Simulation summary

Substitutional rhenium on the indium site (ReIn) (3-fold site) in In3Se4 (R-3m, #166) (site fraction 1/12) was studied in HISS (remark: doubtful: the k-mesh, or the interpolation on it, may be too coarse), where its net spin moment of the cell equals 2.718 μB and its largest spin moment on one atom equals 2.036 μB. LaLu5Nb2O14 (C2/m) was studied in SevenNet-0 (machine-learned potential), where its volume equals 13.0 Å³ per atom. Within SG4, Sr2Cu3Se2O2 (I4/mmm, #139) (remark: doubtful: a missing or small moment may come from starting with too little spin, or none) is found to have a density of states within about 0.4 eV of the Fermi level of 0.280 states/eV per atom. Within HSE, Nb substituting for Ti in TiSiO4 (F-43m) (1 in 4) is found to have a calculated widest gap near the Fermi level of 5.255 eV, a calculated gap between filled and empty levels of 0.000 eV, a net spin moment of the cell of 1 μB and a largest spin moment on one atom of 0.662 μB. Within MGGAC, substitutional tellurium on the sulfur site (TeS) in a sheet of hafnium disulfide (site fraction 1/24) is found to have an ionization energy of 6.92 eV. Within r2SCAN+D3(BJ)+SOC, the (010) Cd4HgSeTe4 surface (Cm, #8) (thickness t = 4.5 Å) (remark: doubtful: it includes the strain energy of another functional's geometry) is found to have a surface energy of 0.30 J/m². Within optB88-vdW, MgScIrPt (P4mm) is found to have a density of states within about 0.4 eV of the Fermi level of 0.272 states/eV per atom. Substitutional niobium on the zirconium site (NbZr) in ZrAgCu (P-6m2, #187) (site fraction 1/12) was studied in GGA-PBEsol, where its density of states within about 0.4 eV of the Fermi level equals 0.607 states/eV per atom. GeSi8C3 (Pmm2, #25) was studied in r²SCAN, where its density of states within about 0.4 eV of the Fermi level equals 0.087 states/eV per atom. Within HSE, MoCrP4 (Cm, #8) is found to have a density of states within about 0.4 eV of the Fermi level of 0.134 states/eV per atom. Substitutional lead on the ruthenium site (PbRu) in B2 ruthenium aluminide (Pm-3m, #221) (site fraction 1/16) was studied in r²SCAN, where its density of states within about 0.4 eV of the Fermi level equals 0.587 states/eV per atom. Substitutional germanium on the oxygen site (GeO) in nickel(II) oxide (R-3m, #166) (site fraction 1/32) was studied in GGA-PBEsol, where its net spin moment of the cell equals 0.000 μB and its largest spin moment on one atom equals 1.322 μB. Within r²SCAN, substitutional palladium on the calcium site (PdCa) in CaCu2O3 (Pmmn, #59) (site fraction 1/8) is found to have a density of states within about 0.4 eV of the Fermi level of 0.311 states/eV per atom. the (001) Bi3GaO6 surface (P21/c, #14) (thickness t = 12.2 Å) was studied in HISS+SOC (remark: doubtful: the cells may differ in a second way, such as a distortion that only some of them made, so their differences needn't come from the stated change), where its ionization energy equals 5.62 eV. Within HLE17, Ir substituting for Pb in β-PbO (Pbcm) (1 in 16) is found to have a net spin moment of the cell of 1 μB and a largest spin moment on one atom of 0.749 μB. Within r²SCAN, Sn3Ge3Si5C (Cm, #8) is found to have a volume of 22.2 Å³ per atom.